First-principles data

With r2SCAN, we obtain for trigonal Zn6PdBa2 in P-3m1, No. 164 a states at the Fermi level per eV per atom of its element (Ba 5d) of 1.10, a states at the Fermi level per eV per atom of its element (Pd 4d) of 0.15 and a states at the Fermi level per eV per atom of its element (Zn 3d) of 0.006.

Calculations on tetragonal ZnCo2 in I4/mmm, No. 139 with r2SCAN yield a states at the Fermi level per eV per atom of its element (Co 3d) of 0.99 and a states at the Fermi level per eV per atom of its element (Zn 3d) of 0.021.

With r2SCAN+rVV10, we obtain for monoclinic BiAg in P2_1/m, No. 11 a states at the Fermi level per eV per atom of its element (Ag 4d) of 0.064, a states at the Fermi level per eV per atom of its element (Bi 6s) of 0.026 and a states at the Fermi level per eV per atom of its element (Bi 6p) of 0.65.

Calculations on La6Ru2Pd in C2/m with r2SCAN yield a states at the Fermi level per eV per atom of its element (La 5d) of 1.04, a states at the Fermi level per eV per atom of its element (La 4f) of 0.085, a states at the Fermi level per eV per atom of its element (Ru 4d) of 0.22 and a states at the Fermi level per eV per atom of its element (Pd 4d) of 0.061.

Calculations on hexagonal Al4CoU in P-62m, No. 189 with r2SCAN yield a states at the Fermi level per eV per atom of its element (U 6d) of 0.30, a states at the Fermi level per eV per atom of its element (U 5f) of 1.65, a states at the Fermi level per eV per atom of its element (Co 3d) of 0.41 and a states at the Fermi level per eV per atom of its element (Al 3p) of 0.13.

With r2SCAN, we obtain for monoclinic Ir7Rh5 in C2/m, No. 12 a states at the Fermi level per eV per atom of its element (Rh 4d) of 1.10 and a states at the Fermi level per eV per atom of its element (Ir 5d) of 0.95.

With r2SCAN, we obtain for tetragonal Au2NbMg in P4/mmm, No. 123 a states at the Fermi level per eV per atom of its element (Nb 4d) of 1.62 and a states at the Fermi level per eV per atom of its element (Au 5d) of 0.15.

With r2SCAN+U, we obtain for triclinic PtCoSr2O6 in P-1, No. 2 a states at the Fermi level per eV per atom of its element (Sr 4d) of 0.062, a states at the Fermi level per eV per atom of its element (Co 3d) of 0.18, a states at the Fermi level per eV per atom of its element (Pt 5d) of 1.37 and a states at the Fermi level per eV per atom of its element (O 2p) of 0.41.